Simulation summary

compound & case & functional & remark & ¹⁷O quadrupole coupling constant (C_Q) [MHz] \\
\hline
reduced-density amorphous InGaZnO4 (ρ = 5.53 g cm⁻³) & O atom (bonded to 2 In, 1 Ga and 1 Zn at 1.80 to 2.48 Å), defect-free quenched configuration #5 & HSE06 on r²SCAN geometries & such values missed their lab check; a learned potential made the glass & 2.88 \\